Q: What does r2SCAN on HSE06 geometries give for the complex formed by Li incorporated on the Ga sublattice and N incorporated on the O sublattice in monoclinic Ga<sub>2</sub>O<sub>3</sub> (charge 0, spin 1/2, on the O site with 3 Ga at a mean 1.91 Å and the Ga site with 6 O at a mean 2.00 Å, about C1 symmetry, nucleus: Ga with 4 O at 1.80 to 1.96 Å, 2.78 Å from the atom with the most spin) (remark: the isotropic part lacks core polarization; in a test radical the isotropic part was over 25% off the all-electron value)?
A: The ⁶⁹Ga isotropic hyperfine coupling is -13.0 MHz and the ⁶⁹Ga anisotropic hyperfine parameter b (A∥ = a + 2b) is 1.11 MHz.

Task: estimate the DFT (r2SCAN) result for the (110) surface of TaN (Fm-3m) (15.5 Å slab, relaxed in the 1×1 cell, a cut that shares one atomic plane's atoms between the two sides, with N outermost on one side and Ta on the other, on the side cut with N outermost, for the Ta atom 1.05 Å below the outermost atom) (remark: in r2SCAN the structure is unstable, or nearly so, even before it's strained; may depend on the slab's thickness; r2SCAN probably overstates the clean faces' magnetism; the clean faces are a reconstruction, which may need heat to form; the slab may have begun to change phase, so it may depend on the thickness; the slab has begun to turn into another phase).
Answer: out-of-plane displacement Δz from the bulk site (positive outward) 0.35 Å, lateral atomic relaxation from the bulk-truncated position 0.09 Å, Bader charge 2.48 e and d<sub>min</sub>(Ta-N) 1.878 Å

Q: What does r2SCAN on HSE06 geometries give for C on O's site next to N on O's site in monoclinic ZrO2 (P21/c) (charge 0, spin 1/2, on the O site with 4 Zr at a mean 2.21 Å and the O site with 3 Zr at a mean 2.09 Å, about C1 symmetry, nucleus: Zr with 6 O at 2.08 to 2.21 Å and 1 C at 2.46 Å, 3.04 Å from the atom with the most spin) (remark: this charge is never the stable one)?
A: The e²qQ/h (⁹¹Zr) is -26.3 MHz and the site spin magnetisation (Voronoi-cell integration) is 0.073 electrons.

Task: estimate the HSE06 ΔSCF on r2SCAN geometries result for an O atom (neighbours Ga at 1.87 Å (which has 4 O), Ga at 1.87 Å (4 O), Ga at 2.07 Å (3 O); 3.14 Å from the defect) at an O vacancy (charge 0; the missing O was bonded to 3 Ga; nearest metals Ga at 1.4 Å, Ga at 1.5 Å, Ga at 2.8 Å, Ga at 3.4 Å and Ga at 3.6 Å) in amorphous gallium zinc oxide with an atomic Ga:Zn ratio of 2:1 (remark: not checked against measurements; a learned potential made the glass; includes a lasting rearrangement of the glass).
Answer: core-electron binding energy shift ΔCEBE of O 1s from the O mean in the defect-free film -0.07 eV